Formula  Space group  System  Method  Remark  Result
HfO2/SiO2 on Si(001) (model 2)  -  Si atom (bonded to 1 F at 1.60 Å, 1 O at 1.63 Å and 2 Si at 2.33 Å; bonded to the added F; 0.6 Å into the Si from the Si/SiO2 interface at the channel's upper face) at a Si dangling bond (backed by two Si and one O) with added F (charge 0; 0.1 Å into the amorphous SiO2 from the Si/SiO2 interface at the channel's upper face) in a stack  HSE06 ΔSCF  atoms' shifts narrowly missed their lab check; one small model of the interface; the frozen core made Si's shifts 12% too large in test molecules  Si 2p core-level binding-energy shift ΔE_B from the average peak position inside the pristine silicon 1.99 eV
SiO2 on (001) silicon under 1.5% in-plane biaxial compression  -  Si atom (bonded to 1 O at 1.62 Å and 3 Si at 2.31 to 2.32 Å; bonded to the added O; 8.7 Å into the Si from the other interface) at interstitial O (charge 0; 8.1 Å into the Si from the interface) in a stack  HSE06 ΔSCF  atoms' shifts narrowly missed their lab check; one small model of the interface; the frozen core made Si's shifts 12% too large in test molecules  Si 2p core-level shift relative to the same atom in the defect-free structure 0.54 eV
Si3N4 on polar Al0.25Ga0.75N surfaces  -  Si atom (bonded to 3 N at 1.64 to 1.69 Å; 2.1 Å from the defect's centre; 1.8 Å into the amorphous Si3N4 from the interface at the metal face (0001) of Al0.25Ga0.75N) at an N vacancy (charge +3; 1.2 Å into the amorphous Si3N4 from the interface at the metal face (0001) of Al0.25Ga0.75N) in a stack  r2SCAN ΔSCF on HSE06 geometries  atoms' shifts narrowly missed their lab check; one small model of the interface; a final state kept from drawing electrons into an empty level; the frozen core made Si's shifts 12% too large in test molecules  Si 2p core-level shift relative to the same atom in the defect-free structure 1.88 eV
SiO2 on GaN(1-100)  -  Si atom (bonded to 3 O at 1.57 to 1.85 Å and 1 N at 1.79 Å; 2.2 Å from the defect's centre; 0.7 Å into the amorphous SiO2 from the interface) at an O vacancy (charge +2; 1.4 Å into the amorphous SiO2 from the interface) in a stack  PBEsol ΔSCF on HSE06 geometries  atoms' shifts narrowly missed their lab check; one small model of the interface; the frozen core made Si's shifts 12% too large in test molecules; not converged with the cell's size  silicon 2p binding energy minus its average over the interior of the amorphous SiO2 lacking the defect 1.14 eV; initial-state Si 2p CLS vs. the mean line of the defect-free a-SiO2 interior 1.99 eV
SiO2 on the Si3N4 substrate  -  Si atom (bonded to 1 O at 1.62 Å and 3 N at 1.72 to 1.79 Å; bonded to the added O; 3.1 Å into the amorphous Si3N4 from the interface) at interstitial O (charge 0; 2.4 Å into the amorphous Si3N4 from the interface) in a stack  PBEsol ΔSCF on HSE06 geometries  atoms' shifts narrowly missed their lab check; one small model of the interface; atoms move off their sites; the frozen core made Si's shifts 12% too large in test molecules  silicon 2p binding energy minus its average over the interior of the amorphous Si3N4 lacking the defect 0.56 eV; initial-state Si 2p CLS vs. the mean line of the defect-free a-Si3N4 interior 0.40 eV; final-state term in ΔE_B(Si 2p), taking the interior mean of the defect-free amorphous Si3N4 as zero 0.16 eV
nitrided SiO2 layer on the basal faces of 4H-SiC  -  Si atom (bonded to 3 O at 1.61 to 1.63 Å and 1 Si at 2.46 Å; 1.5 Å from the defect's centre; 3.6 Å into the amorphous SiO2 from the interface at the C face (000-1) of 4H-SiC) at an O vacancy (charge 0; 2.3 Å into the amorphous SiO2 from the interface at the C face (000-1) of 4H-SiC) in a stack  PBEsol ΔSCF on HSE06 geometries  atoms' shifts narrowly missed their lab check; one small model of the interface; the frozen core made Si's shifts 12% too large in test molecules; includes this model's interface dipole  Si 2p XPS peak shift toward higher binding energy relative to the mean line inside defect-free 4H-SiC 1.58 eV; Si 2p binding energy shift due to initial-state effects, relative to the line averaged over the 4H-SiC interior before the defect is introduced 0.79 eV; screening term in ΔE_B(Si 2p), with the mean line inside the defect-free 4H-SiC taken as zero 0.79 eV
HfSiO4  I41/amd  Bi on Hf's site, charge +1, atom: Si with 4 O at 1.61 to 1.64 Å, 3.0 Å from the defect  PBEsol ΔSCF on r2SCAN geometries  such values missed their lab check; the frozen core may make Si's shifts 10 to 20% too large  binding-energy shift of the Si 2p photoemission peak from its position in the defect-free material 0.41 eV
SiO2 on Si0.75Ge0.25(001) strained to Si  -  Si atom (bonded to 1 H at 1.50 Å and 4 O at 1.68 to 1.76 Å; bonded to the added H; 3.3 Å into the amorphous SiO2 from the interface) at interstitial H (charge -1; 4.5 Å into the amorphous SiO2 from the interface) in a stack  PBEsol ΔSCF on HSE06 geometries  atoms' shifts narrowly missed their lab check; one small model of the interface; the alloy is an ordered stand-in; the frozen core made Si's shifts 12% too large in test molecules; includes this model's interface dipole  E_B(Si 2p) − ⟨E_B⟩(Si 2p inside defect-free Si0.75Ge0.25) 1.57 eV; Si 2p binding energy shift due to initial-state effects, relative to the line averaged over the Si0.75Ge0.25 interior before the defect is introduced -0.36 eV; final-state contribution to the Si 2p binding-energy shift relative to the mean line inside defect-free Si0.75Ge0.25 1.93 eV
pseudomorphic Si0.5Ge0.5/Si(001)  -  Si atom (bonded to 1 Si at 2.36 Å and 2 Ge at 2.39 to 2.56 Å; 2.0 Å from the defect's centre; 3.5 Å into the Si0.5Ge0.5 from the interface) at a Ge vacancy (charge 0; 2.1 Å into the Si0.5Ge0.5 from the interface) in a stack  PBEsol ΔSCF on HSE06 geometries  atoms' shifts narrowly missed their lab check; one small model of the interface; the frozen core made Si's shifts 12% too large in test molecules  Si 2p core-level shift relative to the same atom in the defect-free structure -0.03 eV; initial-state component of the Si 2p CLS vs. the same atom in the defect-free cell 0.34 eV; final-state term of ΔE_B(Si 2p) relative to the same atom in the defect-free model -0.37 eV
amorphous SiO2 on amorphous InGaZnO4 (model 2)  -  Si atom (bonded to 3 O at 1.59 Å and 1 H at 1.64 Å; bonded to the added H; 5.7 Å into the amorphous SiO2 from the interface) at an O vacancy with added H (charge +1; 5.7 Å into the amorphous SiO2 from the interface) in a stack  HSE06 ΔSCF  atoms' shifts narrowly missed their lab check; one small model of the interface; the frozen core made Si's shifts 12% too large in test molecules  Si 2p core-level shift relative to the same atom in the defect-free structure 1.57 eV